## GaNi₂Ru₂Y₄ in Cm
DFT-HSE06 results
remark: doubtful: it includes the strain energy of another functional's geometry
energy relative to the composition-weighted average of Y₄Ni₄Ga and Y₄Ru₄Ga in their C2/m forms: -22.98 meV per atom